Computed values

* wurtzite GaN [P63mc], F on N's site, charge +1, spin 1/2, about Cs symmetry, nucleus: Ga with 3 N at 1.90 to 1.91 Å and 1 F at 2.07 Å, 3.44 Å from the atom with the most spin, mean of 2 alike: HSE06 (remark: this charge is never the stable one; the isotropic part lacks core polarization) Fermi contact term for ⁶⁹Ga 56.2 MHz, b(⁶⁹Ga) (axial hf term, A∥ = a + 2b) 9.14 MHz
* InGaZnO4 [P2/m], N on O's site next to Zn on Ga's site, Ga and Zn ordered in rows, charge +1, spin 1/2, on the O site with 2 Ga and 2 Zn at a mean 1.99 Å, about Cs symmetry, nucleus: Ga with 3 O at 1.84 Å and 1 N at 1.88 Å, 1.88 Å from the atom with the most spin: DD-PBE0 on HSE06 geometries (remark: this charge is never the stable one; the isotropic part lacks core polarization) Fermi contact term for ⁶⁹Ga -74.6 MHz, b(⁶⁹Ga) (axial hf term, A∥ = a + 2b) 2.17 MHz
* β-Ga2O3, O_i-O_i associate, charge -1, spin 1/2, about Ci symmetry, nucleus: Ga with 6 O at 1.92 to 2.08 Å, 4.4 Å from the atom with the most spin, mean of 2 alike: DD-PBE0 on HSE06 geometries (remark: this charge is never the stable one; the isotropic part lacks core polarization) Fermi contact term for ⁶⁹Ga 5.47 MHz, b(⁶⁹Ga) (axial hf term, A∥ = a + 2b) 0.96 MHz